Computed values

the gas-phase oxidative addition Ir(acac) + CH3CH2I → Ir(C2H5)(acac)I, acac: acetylacetonate; ωB97X-D3(BJ); Hirshfeld charge on the Ir in the first reactant 0.05 e; C-I distance (reacting bond in the second reactant) 2.13 Å; C-I Mayer bond order (reacting bond in the second reactant) 1.03; Hirshfeld charge on the C at the reaction site in the second reactant -0.08 e
gas-phase oxygen transfer Ir(acac)(CO)2 + N2O → IrO(acac)(CO)2 + N2, acac: acetylacetonate; ωB97X-D3(BJ); Hirshfeld charge on the Ir in the first reactant 0.09 e; N-O distance (reacting bond in the second reactant) 1.18 Å; N-O Mayer bond order (reacting bond in the second reactant) 1.74; Hirshfeld charge on the N at the reaction site in the second reactant 0.22 e
gas-phase reaction of IrCl(CO)$_{3}$ with Si$_{2}$H$_{6}$ giving the oxidative-addition product Ir(SiH$_{3}$)$_{2}$Cl(CO)$_{3}$; ωB97X-D3(BJ); Hirshfeld charge on the Ir in the first reactant 0.00 e; Si-Si distance (reacting bond in the second reactant) 2.33 Å; Si-Si Mayer bond order (reacting bond in the second reactant) 0.95; Hirshfeld charge on the Si at the reaction site in the second reactant 0.2 e
gas-phase oxidative addition Ir(C2H4)(acac) + Si2H6 → Ir(C2H4)(SiH3)2(acac), acac: acetylacetonate; ωB97X-D3(BJ); Hirshfeld charge on the Ir in the first reactant 0.18 e; Si-Si distance (reacting bond in the second reactant) 2.33 Å; Si-Si Mayer bond order (reacting bond in the second reactant) 0.95; Hirshfeld charge on the Si at the reaction site in the second reactant 0.2 e
gas-phase oxidative addition Ir(EtCp) + SiH2Cl2 → Ir(SiH2Cl)(EtCp)Cl; ωB97X-D3(BJ); Hirshfeld charge on the Ir in the first reactant 0.04 e; Si-Cl distance (reacting bond in the second reactant) 2.04 Å; Si-Cl Mayer bond order (reacting bond in the second reactant) 1.18; Hirshfeld charge on the Si in the second reactant 0.35 e